Simulation summary

formula, space group, case, functional, result
W2SSeTe2, P3m1, -, r2SCAN+D3(BJ), unit-cell parameter a 3.372 Å; lattice parameter c 13.47 Å
intermetallic LaYAgZn, P4mm, "neutral Y vacancy, 32-site supercell", HSEsol, D(E) averaged from about 0.4 eV below to about 0.4 eV above EF 0.703 states/eV per atom
strontium platinum gold silicide (Sr2Pt3AuSi4), P-4m2, "Hg-for-Au substitution, 1/4 substitution", r2SCAN+rVV10, substitution energy 0.8 eV
BaCu8P4, P-1, "(100) surface, 5.0 Å film", r²SCAN, average nearest-neighbour interatomic distance 2.375 Å; film thickness t from the outermost nuclear positions 4.520 Å; closest atom–atom distance 2.251 Å
SrAuSn2, Cmcm, "(001) surface, 9.3 Å film", r²SCAN, E_vac − EF 4.0 eV
yttrium scandium indium nitride (Y3Sc2InN6), Pmm2, -, SCAN, E_form -1.7 eV/atom
intermetallic TaNbMo6, P4/mmm, "W-for-Nb substitution, 1/4 substitution", r2SCAN+rVV10, D(E) averaged from about 0.4 eV below to about 0.4 eV above EF 0.463 states/eV per atom
potassium uranium oxide (K2UO4), I4/mmm, "(001) surface, 19.8 Å thick film", PBEsol, surface energy per unit area 0.2 J/m2